DFT results

With HSE06, we obtain for InBa$_{2}$PO$_{6}$ (Fm$\bar{3}$m, no. 225) (+2.25% biaxial strain in the (001) plane) a lowest optical phonon at the zone centre (negative if imaginary) of 130.7 cm⁻¹.

With DD-RSH-CAM+SOC, we obtain for Bi$_{2}$SeO$_{6}$ (Ccce, no. 68) a calculated smallest direct gap of 3.861 eV.

With r²SCAN, we obtain for Al$_{2}$Ga$_{2}$P$_{3}$Sb (C2, no. 5) (at 6 GPa) (remark: without LO-TO splitting) a highest zone-center phonon frequency of 477 cm-1.

With HISS, we obtain for ZrTiGeSi3 (C2) a calculated band gap of 0.00 eV.